Computed values

1. W2Se3Te in P-6m2, #187, ordered P3m1 structure with 9% unlike-atom pairs: PET-MAD-S 1.6+D3(BJ) (machine-learned potential) ΔEf -0.47 eV/atom
2. L12 AuAg3: r2SCAN ΔEf -0.06 eV/atom
3. TiMoN in I-4m2, #119: r2SCAN ΔEf -0.92 eV/atom
4. NiFe in P-6m2, #187: PBE (remark: doubtful: it includes the strain energy of another functional's geometry) ΔEf 0.03 eV/atom